TS2 for aqueous Ge–Si hydrolysis of Ge(OH)3-SiH3 (SiGe cluster model) by H2O, 3 further explicit waters, in pure water, associative path; at this point: Ge-Si breaks by B3LYP-D4/C-PCM -> r(Ge–Si_leaving) 3.585 Å, imaginary frequency (absolute value) 77 cm^-1
a-InZnO (In:Zn = 1:3), O atom (bonded to 1 In and 4 Zn at 2.00 to 2.22 Å), pristine structure from quench run 2 by r2SCAN with semicore states (remark: such values missed their lab check; a learned potential made the glass) -> electric quadrupole coupling constant C_Q of the O-17 nucleus 0.67 MHz
bare tungsten(110), reaction ZrCp(NMe2)3 → Zr(C5H5)(NMe2)2* + NMe2* (ZrCp(NMe2)3 = (cyclopentadienyl)tris(dimethylamido)zirconium), 1.13 nm² surface unit cell, gas-phase pressure of 10 Pa by transition-state theory on r2SCAN+rVV10 (remark: this method missed its lab check on sticking probabilities; crowded by its periodic images; the adsorbed molecule has a nearly broken bond; with estimated vibrations) -> log10 of the attempt frequency for reaction from the adsorbed state in s⁻¹ at 250 °C 11.4, log10(k/s⁻¹) from the adsorbed state at 250 °C 0.7
(110) face of bare molybdenum, ordered monolayer of the amine C8H19N (R-NH2 → RNH2*, R = octyl) by r2SCAN+rVV10 on rev-vdW-DF2 geometries (remark: not checked against measurements; a small difference, which magnifies errors) -> differential reaction energy per molecule from 3.58 to 4.09 molecules/nm² (negative = favorable) -1.0 eV, differential reaction energy per molecule from 4.09 to 4.77 molecules/nm² (negative = favorable) -1.3 eV
H interstitial in amorphous In-Ga-Zn-O (In:Ga:Zn = 3:1:1), mean value over the sites by DD-PBE0 (remark: a learned potential made the glass; not checked against measurements) -> lowest barrier for a single proton hop to another O in the +1 charge state 0.63 eV
[VOF2(OH)(H2O)2] (solvent: water), singlet state, distorted octahedral geometry by ωB97M-V/SMD//B3LYP-D4 with no outer waters -> IAO partial charge of V 1.55 e, mean q_IAO per F ligand -0.55 e, mean net charge per inner-sphere water molecule in the intrinsic atomic orbital basis 0.13 e, net IAO charge on coordinated hydroxide -0.30 e, IAO charge on the oxo ligand -0.41 e, max q_IAO(H) 0.437 e
bulk InP (F-43m) in which 3.7% of the phosphorus sites are occupied by carbon (impurity density 7.3×10²⁰ cm⁻³), without spin-orbit coupling, r2SCAN+rVV10 cell size and shape kept as before doping, periodically spaced neutral dopants by LAK on r2SCAN geometries (remark: not checked against measurements) -> valence band maximum relative to the Fermi level 0.177 eV, Fermi level position below the conduction band minimum 1.605 eV
Rb–Hg pair (neutral atoms, isolated), lowest electronic state found, classical scattering, repulsive part of the potential, vs. center-of-mass energy by scalar-relativistic ωB97M-V (remark: not checked against measurements) -> momentum-transfer cross section at 100 eV 5.41 Å², momentum-transfer cross section at 300 eV 3.44 Å², momentum-transfer cross section at 1000 eV 1.97 Å², momentum-transfer cross section at 3000 eV 1.08 Å²
silicon nitride (Si3N4) (P6_3/m), β-Si3N4 structure, (0001)[-12-10] shear, other stress components relaxed by r²SCAN (remark: this method missed its lab check; the crystal gives way abruptly) -> ideal shear strength (first maximum of the true stress) 30.7 GPa
gas-phase reaction TiEtCl3 → TiCl3 + Et by ωB97M(2)//PBE0-D3(BJ) -> bond-breaking enthalpy at 298 K 213.7 kJ/mol
diamond cubic silicon (Fd-3m), defect pair of the O interstitial and S at a substitutional site, q = +2 by r²SCAN (remark: such values missed their lab check; one k-point can split like atoms by about 0.3 eV; the frozen core may make Si's shifts 10 to 20% too large) -> initial-state Si 2p core-level shift (CLS) in binding energy vs. pristine bulk, mean over 2 atoms 3.8 Å from the defect centre 0.29 eV, initial-state Si 2p BE shift vs. pristine bulk (one atom, 4.5 Å from defect center) 0.62 eV, initial-state ΔE_B(Si 2p), defective minus perfect crystal, for a single atom 4.7 Å from the defect centre (lower signed value of 2 site types there) 0.29 eV, Si 2p BE shift vs. defect-free bulk in the initial-state approximation (single atom 4.7 Å from the defect centre, higher-valued of 2 environments at this distance) 0.65 eV, initial-state Si 2p BE shift vs. pristine bulk (one atom, 5.1 Å from defect center) 0.57 eV
perovskite SrHfO3 with 1 Ga_Hf and 1 Nb_Hf substitutions in 8 formula units, most favorable arrangement found, cell and ions relaxed, space group P-1, referred to pseudo-cubic axes a ≤ b ≤ c by LDA (remark: not checked against measurements) -> lattice constant a 4.001 Å, cell length b 4.004 Å, cell length c 4.009 Å, volume per f.u. 64.23 Å³, average bond angle at anions shared by neighboring octahedra 158.0 deg, maximum deviation of the cell angles from 90° 0.2 deg